First-principles data

At the r2SCAN+rVV10 level, one Cs atom on free-standing monolayer 1H-MoSe2 with O in place of one Se of the upper face (where it lands from above) (remark: the spin state depends on the k-mesh) shows a Hirshfeld spin population of Cs, N↑ − N↓ of 0.00 μB and a total magnetisation of 1 μB.